Calculated properties

According to r2SCAN+U, the (103) ZnCu₂O₄ surface (I4₁/amd) has a specific surface energy of 0.96 J/m2.
According to hybrid DFT (HSE06), RaAs₈ (P1̄) has a computed smallest direct gap of 1.40 eV.
At the DFT (r2SCAN) level, the (001) TiHoSi surface (P4/nmm) shows a specific surface energy of 0.87 J/m2.
At the hybrid DFT (HSE06) level, La₂O₂Te (lanthanum oxytelluride) (I4/mmm) shows an E_f of -3.18 eV atom⁻¹.
According to Boltzmann equation in r2SCAN, Ho2Sn2O7 (Fd-3m) has a relative coherence contribution to the lattice thermal conductivity at 300 K (BTE, r2SCAN) of 16.00 %, a ratio of maximum to minimum directional lattice thermal conductivity at 300 K from the Boltzmann transport equation with the r2SCAN functional of 1.00, a smallest principal value of the lattice thermal conductivity tensor at 300 K calculated with the r²SCAN functional of 3.26 W/mK, a mean relative phonon linewidth at 300 K (BTE, r2SCAN) of 4.00 % and a directionally averaged lattice thermal conductivity κ_L at 300 K from the r2SCAN phonon BTE of 3.26 W/mK.
At the hybrid DFT (HSE06) level, Ga₁₀CdO₁₆ (R3m) shows a computed band gap E_g of 3.65 eV.
At the Boltzmann equation in PET-MAD, on a structure that the potential relaxed and DFT didn't level, ZrBa₄O₆ (R3̄c) (temperature: 300) shows an average κ_L at 300 K (MLIP, BTE) of 1.45 W/mK, a lattice contribution to the thermal conductivity at 300 K, maximum over all directions (Boltzmann transport, machine-learnt potential) of 1.89 W/mK, a lowest principal lattice thermal conductivity (LTC) at 300 K from a phonon BTE calculation with a machine learning potential (MLP) of 1.23 W/mK, a highest-to-lowest directional ratio of lattice thermal conductivity κ_l at 300 K obtained by solving the BTE with a machine learning potential (MLP) of 1.53, an average lattice thermal conductivity without isotope scattering at 300 K from the Boltzmann transport equation with a machine-learned interatomic potential of 1.45 W/mK and an average phonon linewidth-to-frequency ratio at 300 K from the Boltzmann transport equation with a machine-learned interatomic potential of 4.60 %.
At the hybrid DFT (HSE06) level, CuGePS (R3m) shows a computed smallest direct gap of 0.76 eV and a computed electronic band gap E_g with SOC included of 0.63 eV.